[r2SCAN] CaSmAlO4 (I4mm), (110) surface (remark: about 1.6 eV less on a face of like energy; 4f levels left out): semilocal electron affinity = 2.65 eV, semilocal ionisation energy = 6.52 eV